At the optB88-vdW level, the point defect P_Se (site 2 of 4) in Hf2 S2 Se4 Sn1 (space group P3m1) (on 1 of 16 sublattice sites) shows a computed energy separation between the highest filled and lowest empty states of 0.000 eV. At the optB88-vdW level, the (001) surface plane of Cr1 La1 S3 (space group Pnma) (d_slab = 13.0 Å) (remark: doubtful: it includes the strain energy of another functional's geometry) shows an E_surf of 1.1 J m⁻². At the LDA level, Ta substituting for Mo (8-fold site) in Nb3WMo4 (space group P4/mmm) (25% Ta) shows a density of electronic states g(E) within roughly 0.4 eV on either side of the Fermi level of 0.670 states/eV per atom. According to GAM, the point defect Zn_Ti⁰ in Hf1 Ti2 Zn3 (space group P4/mmm) (pure-element reservoirs, 24-atom supercell) has an E_f of 0.5 eV. At the HSE level, the (110) surface plane of Pd5 Sc4 Zr1 (space group P4/mmm) (d_slab = 4.6 Å) shows a computed band gap E_g of 0.0 eV. According to HSE12s, B8 AlP (remark: doubtful) has a density of electronic states g(E) within roughly 0.4 eV on either side of the Fermi level of 0.136 states/eV per atom. At the GGA-PBEsol level, Ni4 Rh5 (space group I4/mmm) shows a bulk modulus B of 252 GPa. According to MACE-MPA-0 (machine-learned potential), the (0001) surface plane of Fe6 Ga1 (space group R-3m) (d_slab = 11.4 Å) has an E_surf of 2.8 J m⁻². At the WC level, a neutral N vacancy (next to 3 Hf and 3 Nb) in HfNb2VN4 (space group P3m1) (32-atom cell, from the pure elements) (remark: doubtful: it includes the strain energy of another functional's geometry) shows an E_f of 4.0 eV. According to mBEEF, the (100) surface of NaZnAsO4 (space group I-4) (12.8 Å film) has an E_vac − E_CBM of 4.3 eV. According to HSE, the (010) surface of Pd3Ag2Sn (space group Cmmm) (12.3 Å film) has a density of electronic states g(E) within roughly 0.2 eV on either side of the Fermi level of 0.188 states/eV per atom. According to HSE06+D3(BJ), the point defect v_Ga⁰ (next to 1 In and 3 Se) in Ga2 In1 Se2 Te1 (space group P3m1) (pure-element reservoirs, 48-atom supercell) (remark: doubtful: it includes the strain energy of another functional's geometry) has an E_f of 2.7 eV. At the optB86b-vdW level, the (11-20) surface plane of C1 N2 O2 Y2 (space group P-3m1) (d_slab = 9.2 Å) shows a VBM depth below vacuum of 4.8 eV. According to PBEsol+D3(BJ), La2Bi2O4TeSe (space group Pm) (remark: doubtful: it includes the strain energy of another functional's geometry) has a formation energy per atom of -2.0 eV atom⁻¹. According to HISS, the point defect v_Mg⁰ in Ca2 Ga1 Mg3 (space group R-3m) (cell size N_atoms = 24) has a density of electronic states g(E) within roughly 0.4 eV on either side of the Fermi level of 0.491 states/eV per atom. According to GGA-PBEsol, the point defect Bi_As⁰ in As2 Bi1 Y3 (space group P-3m1) (pure-element reservoirs, 24-atom supercell) has an E_f of 1.6 eV.